r2SCAN+D3(BJ) run on Hf2 S6 Ti1 [P-3m1], -1% biaxial strain in the (0001) plane finished: strain energy = 2.415 meV atom⁻¹, mean in-plane stress σ∥ (positive = tensile) = -1.849 GPa
hybrid DFT (HSE06) run on Al1 Ga3 Sb2 Sn1 Te1 [Cm] finished: cell volume per atom = 29.6 Å^3/atom
DFT (LDA) run on Co4Zn [I4/m], at 8 GPa finished: calculated Eg = 0.00 eV
r2SCAN+rVV10 run on Nb1 Pt2 S2 Se4 [P3m1] finished: density ρ = 7.543 g/cc, mean nearest-neighbor separation = 2.491 Å, lattice parameter along the a axis = 3.599 Å, c-axis lattice parameter = 16.94 Å, average Nb-site bond length (6 nearest neighbors) = 2.574 Å
DFT (r2SCAN) run on YScIn2N4 [P4/mmm], +2.4% biaxial strain in the (001) plane (remark: without LO-TO splitting) finished: highest phonon wavenumber at q = 0 (without LO–TO splitting) = 530 1/cm
HSE06+D3(BJ) run on Al1 Ga1 O3 [Cmc21] finished: highest zone-center phonon frequency of the computed cell = 823.0 1/cm
MS2 run on Cd5 Pt1 [P-62m], on the lattice of PtAg5 finished: density of states within about 0.2 eV of the Fermi energy = 0.262 states/eV per atom
PET-OMAD-S (machine-learned potential) run on Ge2 La2 Te1 [R-3m] finished: bulk modulus B0 = 58 GPa